DFT results

Crystal & Symmetry & Method & Absorption threshold for vertical transitions at α = 1 μm⁻¹ [eV] & Calculated absorption onset energy minus bandgap [eV] & Absorption threshold for vertical transitions at α = 10 μm⁻¹ [eV] & Direct-transition absorption coefficient α(589 nm) [per μm] & Ideal solar cell efficiency η (thickness L = 0.5 μm, direct absorption) [%] \\
\hline
zinc vanadium oxide ZnVO3 & Cmcm & r²SCAN+U shifted to the HSE06 gap & 4.14 & 0.25 & 4.30 & 0.00 & 0.0 \\
CeTiF6 & Immm & r²SCAN+U shifted to the HSE06 gap & 3.26 & 0.17 & 5.79 & 0.00 & 1.6 \\
KPuO4 & C2/c & r²SCAN shifted to the HSE06 gap & 3.33 & 0.11 & 3.47 & 0.00 & 2.0 \\
gadolinium nickel oxide GdNiO2 & C2/m & r²SCAN+U shifted to the HSE06 gap & 3.03 & 0.09 & 3.06 & 0.00 & 4.1 \\
cesium ytterbium iodide CsYbI3 & Pnma & r²SCAN+rVV10 shifted to the HSE06 gap & 3.54 & 0.03 & 3.77 & 0.00 & 1.1 \\
ZnVAs2O7 & P21/c & r²SCAN+U shifted to the HSE06 gap & 3.68 & 0.09 & 5.15 & 0.00 & 0.6 \\
C18H17ClFNOS & P21 & r²SCAN+rVV10 shifted to the HSE06 gap & 3.90 & 0.03 & 4.03 & 0.00 & 0.1 \\
lanthanum actinium sulfide LaAcS4 & Cm & r²SCAN+rVV10 shifted to the HSE06 gap & 3.57 & 0.61 & 3.64 & 0.00 & 0.8 \\
Mn(BF4)F & C2/c & r²SCAN+U shifted to the HSE06 gap & 6.86 & 0.76 & 6.92 & 0.00 & 0.0 \\
BiTiTaO6 & P-31c & r²SCAN shifted to the HSE06 gap+SOC & 3.05 & 0.34 & 3.90 & 0.00 & 3.9 \\
Rb2SiH2F4 & C2/m & r²SCAN shifted to the HSE06 gap & 8.04 & 0.07 & 8.12 & 0.00 & 0.0 \\
AgC4N3 & Ima2 & r²SCAN+rVV10 shifted to the HSE06 gap & 4.72 & 0.05 & 4.83 & 0.00 & 0.0 \\
potassium gadolinium tantalum oxide KGdTa2O7 & P4/mmm & r²SCAN shifted to the HSE06 gap & 4.48 & 0.85 & 5.70 & 0.00 & 0.1 \\
C8H7ClO2 & P21/c & r²SCAN+rVV10 shifted to the HSE06 gap & 5.33 & 0.05 & 5.41 & 0.00 & 0.0 \\
C13H9ClO4 & P21 & r²SCAN+rVV10 shifted to the HSE06 gap & 2.91 & 0.08 & 3.15 & 0.00 & 5.5 \\
sodium neptunium vanadium chloride NaNpVCl6 & P-31c & r²SCAN+U+rVV10 shifted to the HSE06 gap & 4.45 & 0.67 & 4.97 & 0.00 & 0.0 \\